Simulation summary

Formula & Symmetry & Case & Method & Remark & Change in work function (Φ − Φ_clean) [eV] \\
\hline
Cu & Fm-3m & adsorbed atomic Se on the (111) surface, unreconstructed, with the A step (close-packed, with a square microfacet), on the vicinal (557) surface with terraces 12.4 Å wide, one Se per 7.6 Å of step, with Se in the terrace's middle, in an fcc hollow, bonded to 3 Cu of the terrace & PBEsol & converged only to about 0.04 eV & 0.11 \\
Ru & P63/mmc & adsorbed atomic C on the (0001) surface, unreconstructed, with the A step (close-packed, with a square microfacet), on the vicinal (01-19) surface with terraces 10.5 Å wide on average, between A and B steps in turn, one C per 8.1 Å of step, with C in the terrace's middle, in an hcp hollow, bonded to 3 Ru of the terrace & PBEsol & converged only to about 0.04 eV & 0.06 \\